AgCuV3 (space group No. 107) | PET-OMat-S (machine-learned potential) | single-crystal elastic constant C44: 41.59 GPa | ν_VRH: 0.362 | isotropic aggregate VP: 5.165 km s⁻¹ | transverse elastic wave velocity in the polycrystal: 2.400 km s⁻¹ | Debye temperature from elastic constants: 333.8 K
Li5Pt (space group No. 123) | LDA (remark: doubtful: it includes the strain energy of another functional's geometry) | enthalpy of formation: -0.22 eV/atom
HfTiPtS6 (space group P3m1) | GW (G0W0 from PBEsol) | calculated lowest direct band-gap energy E_dir: 1.552 eV
α-As2Se3, -1% uniaxial strain parallel to [001] | rVV10 | wavenumber of the lowest-lying optical phonon at the Brillouin zone centre (negative if imaginary): 14.37 cm⁻¹
HfN2TiZr2 (space group No. 38) | r²SCAN | enthalpy of formation: -1.37 eV/atom
Al3Ni2Pt (space group No. 123) | HSE | calculated electronic band gap: 0.00 eV
TaHf3C4 (space group Pm-3m) | r²SCAN | total EPC strength λ: 0.428 | electron mean free path (EMFP) at room temperature: 9.759 nm
LaPd2B2C (space group I4/mmm) | r²SCAN | c-axis resistivity scaling figure of merit (ρ0λ): 18.95 10⁻¹⁶ Ω m²
FePd5 (space group No. 189) | r²SCAN (remark: without LO-TO splitting) | highest phonon wavenumber at q = 0 (without LO–TO splitting): 223 cm⁻¹
Mo2Co3Cu (space group P-6m2) | r²SCAN | calculated electronic band gap: 0.00 eV
C2O2RbS4Sc (space group No. 2) | r²SCAN | mean clamped-ion dielectric constant: 4.404 | orientationally averaged refractive index in the long-wavelength limit: 2.099
Al6As5P (space group No. 21), biaxial ε∥ = -1.5%, (001) plane | DD-r2SCANH | calculated electronic band gap: 2.09 eV
Cu3N (space group Pm-3m), +2.25% biaxial strain in the (001) plane, other dimensions held | PBEsol+D3(BJ) | energy relative to the unstrained structure: 14.73 meV per atom | mean in-plane normal stress in the tension-positive convention: 7.792 GPa
AlPt2Rh (space group No. 123) | HSE (remark: without LO-TO splitting) | highest phonon wavenumber at q = 0 (without LO–TO splitting): 247 cm⁻¹
VP (space group Cmcm) | rev-vdW-DF2 | electronic DOS in a window of about ±0.2 eV centered on the Fermi energy: 0.711 states/eV per atom | mean Fermi speed: 2.784 10⁵ m/s
NbTaTi (space group No. 156) | GGA-PBEsol | electronic DOS in a window of about ±0.2 eV centered on the Fermi energy: 1.483 states/eV per atom | mean Fermi speed: 2.881 10⁵ m/s | Voigt–Reuss–Hill shear modulus: 49.36 GPa | Hill Young's modulus EH: 134.8 GPa | single-crystal elastic constant C11: 229.6 GPa | single-crystal elastic constant C12: 146.7 GPa
CdMgSe2TeZn (space group No. 5) | HSE | electron band mass: 0.14 m_0
BiNa3S4 (space group No. 217) | r2SCANh | calculated lowest direct band-gap energy E_dir: 1.819 eV
CoCuRuTi (space group No. 216) | r²SCAN | mass per unit volume: 8.750 g/cm^3 | average nearest-neighbor distance: 2.558 Å | cell parameter a: 5.906 Å | average Ru-site bond length (8 nearest neighbors): 2.558 Å
NNi3Sn (space group No. 221), biaxial ε∥ = -1.5%, (111) plane | PBEsol+DMFT | maximum PM-phase persistent d-shell moment: 0.066 Bohr magnetons | largest instantaneous d-electron local moment: 1.015 Bohr magnetons | m*/m_band: 1.298
AlB2GaN4 (space group No. 8) | PET-MAD-S 1.6 (machine-learned potential) | Debye temperature from elastic constants: 1040 K
AsCdLi (space group No. 166) | rVV10 (remark: doubtful: the cell is unstable against strain in DFT) | single-crystal elastic constant C11: 80.63 GPa | single-crystal elastic constant C12: 19.28 GPa | single-crystal elastic constant C13: 1.55 GPa | single-crystal elastic constant C33: 33.50 GPa | single-crystal elastic constant C44: -34.71 GPa
half-Heusler BiFeNb (space group No. 216) | PET-OMat-S+D3(BJ) (machine-learned potential) (remark: without LO-TO splitting) | highest phonon wavenumber at q = 0 (without LO–TO splitting): 258 cm⁻¹
SrTe (space group No. 216) | PET-MAD-S 1.6 (machine-learned potential) | ΔE relative to the B1 phase: 347.7 meV per atom